Calculated properties

Sr2MgP2 (Pnma); r²SCAN; enthalpy of formation: -1.22 eV atom⁻¹
GeC3F (P-3m1); r²SCAN+rVV10; enthalpy of formation: -0.55 eV atom⁻¹
K2PdS6 (P42/m); r²SCAN+rVV10; enthalpy of formation: -0.65 eV atom⁻¹
La2CrReO8 (P-1); r²SCAN; enthalpy of formation: -2.67 eV atom⁻¹
Na4Co3O8 (P4132); r²SCAN+U; enthalpy of formation: -1.33 eV atom⁻¹
CsYTa2O7 (P4/mmm); r²SCAN; enthalpy of formation: -3.13 eV atom⁻¹
NaVWCl6 (P312); r²SCAN+U; enthalpy of formation: -1.48 eV atom⁻¹
ZrNbN3 (R3c); r²SCAN; enthalpy of formation: -1.37 eV atom⁻¹
PdPtAu (P4/nmm); r²SCAN; enthalpy of formation: -0.05 eV atom⁻¹
NaSbTe2 (R-3m); r²SCAN+rVV10; enthalpy of formation: -0.53 eV atom⁻¹
NiSiF6 (R-3); PBE; enthalpy of formation: -2.57 eV atom⁻¹
MgSn2P2 (R-3m); rev-vdW-DF2; enthalpy of formation: -0.24 eV atom⁻¹
VO2 (Cm); r²SCAN+U; enthalpy of formation: -2.40 eV atom⁻¹ [expt.: VO2 (monoclinic, P21/c): formation enthalpy = -713.8 kJ/mol (298 K)]
CoPtO4 (Pmn21); r²SCAN; enthalpy of formation: -0.84 eV atom⁻¹
Au6BeSi (R-3), spin-restricted; r²SCAN; enthalpy of formation: 0.06 eV atom⁻¹
PbBi2O4 (C2/m); r²SCAN+rVV10; enthalpy of formation: -1.26 eV atom⁻¹
Co2ZrIn (Fm-3m); PBEsol; enthalpy of formation: -0.30 eV atom⁻¹
SrMn2O3 (Immm); r²SCAN+U; enthalpy of formation: -2.33 eV atom⁻¹
U2TcN2 (I4/mmm); r²SCAN; enthalpy of formation: -1.17 eV atom⁻¹
Au7Be (C2/m); r²SCAN; enthalpy of formation: -0.01 eV atom⁻¹
YbPt5P (P4/mmm); r²SCAN; enthalpy of formation: -0.80 eV atom⁻¹
TeO2 (I-42d); r²SCAN+D4; enthalpy of formation: -1.02 eV atom⁻¹ [expt.: TeO2 (P41212): formation enthalpy = -322.6 kJ/mol (298 K)]
Ag2HgSnS4 (I-42m); PBE; enthalpy of formation: -0.23 eV atom⁻¹
tetrahedral LiFeO2; PBE; enthalpy of formation: -1.67 eV atom⁻¹ [expt.: LiFeO2 (cubic, Fm-3m): formation enthalpy = -769 kJ/mol (298 K)]